Simulation summary

* Mg3 Pd3 Sn1 [Cmmm]: r2SCAN unscreened plasma energy of free electrons 5.02 eV, least unscreened plasma energy over polarisations 3.96 eV, lowest plasmon 12.02 eV, plasmonic quality −ε1/ε2 at 633 nm 1.2, sunlight absorbed by an opaque piece 31 %, daylight through a 10 nm film 49 %